Sr2GeNAs in P21/m, (010) surface, 3.9 Å film
functional: HSE06
surface energy γ: 0.43 J m-2

CaSe2O5 (calcium diselenite) in C2/c, (001) surface, 8.0 Å film
functional: BEEF-vdW
remark: doubtful: it includes the strain energy of another functional's geometry
surface energy γ: 0.27 J m-2

BaAuNiSn2 in P4/nmm, (100) surface, 7.0 Å film
functional: HISS+SOC
remark: doubtful: it includes the strain energy of another functional's geometry
surface energy γ: 0.77 J m-2

NiCuAl3 in R3m, (11-20) surface, 6.9 Å film
functional: LDA
remark: doubtful: it includes the strain energy of another functional's geometry
surface energy γ: 1.52 J m-2

MgGdAg in P-62m, (10-10) surface, 6.6 Å film
functional: SevenNet-0 (machine-learned potential)
remark: not the ground state; doubtful: the cell's symmetry or starting geometry may have kept it from a lower structure
surface energy γ: 1.10 J m-2

TiRh5Zn2 in I4/mmm, (100) surface, 3.9 Å film
functional: MACE-MPA-0 (machine-learned potential)
surface energy γ: 1.92 J m-2

Nb3Ru4Cu in I4/mmm, (100) surface, 11.0 Å film
functional: N12
remark: doubtful: it includes the strain energy of another functional's geometry
surface energy γ: 2.55 J m-2

Cs2CdGeTe4 in I-42m, (100) surface, 9.0 Å film
functional: r2SCAN+D3(BJ)
surface energy γ: 0.28 J m-2

Sr6RhSb2 in P-62m, (10-10) surface, 7.5 Å film
functional: PET-OMAD-S (machine-learned potential)
surface energy γ: 0.43 J m-2

Mg3PdAu in Cmcm, (001) surface, 9.4 Å film
functional: PBEsol
surface energy γ: 1.02 J m-2

MoGeO2 in R-3m, (11-20) surface, 8.4 Å film
functional: BLYP
remark: doubtful: it includes the strain energy of another functional's geometry
surface energy γ: 0.50 J m-2

Ba4Ga in I4/m, (001) surface, 12.5 Å film
functional: SCAN+rVV10
remark: doubtful: it includes the strain energy of another functional's geometry
surface energy γ: 0.58 J m-2